Computed values

r2SCAN run on ZnInGaO4 [R3m], Fe on Ga's site finished: Bader charge of the Fe atom (defect charge +1) = 1.89 e, Bader charge of the Fe atom (defect charge 0) = 1.83 e
r2SCAN run on ScAl₇N₈ [Cm], Sc-site Fe (FeSc), atomically ordered alloy (remark: this charge state isn't settled) finished: Bader charge of the Fe atom (defect charge +2) = 1.56 e
r²SCAN+rVV10 run on 3R-molybdenum(IV) sulfide [R3m], Mo-site Fe (FeMo) finished: Bader charge of the Fe atom (defect charge +1) = 0.83 e, Bader charge of the Fe atom (defect charge -1) = 0.95 e, Bader charge of the Fe atom (defect charge -2) = 1.03 e
r2SCAN run on t-zirconium oxide, interstitial Fe (Feᵢ) finished: Bader charge of the Fe atom (defect charge +6) = 1.72 e, Bader charge of the Fe atom (defect charge +4) = 1.70 e, Bader charge of the Fe atom (defect charge +3) = 1.46 e, Bader charge of the Fe atom (defect charge +1) = 0.97 e, Bader charge of the Fe atom (defect charge 0) = 0.71 e
r2SCAN run on zinc-blende gallium(III) phosphide [F4̄3m], Ga-site Fe (FeGa) finished: Bader charge of the Fe atom (defect charge 0) = 0.94 e, Bader charge of the Fe atom (defect charge -1) = 0.79 e, Bader charge of the Fe atom (defect charge -2) = 0.55 e
r²SCAN+rVV10 run on h-boron nitride, B-site Fe (FeB) finished: Bader charge of the Fe atom (defect charge 0) = 1.50 e, Bader charge of the Fe atom (defect charge -1) = 1.22 e, Bader charge of the Fe atom (defect charge -2) = 1.00 e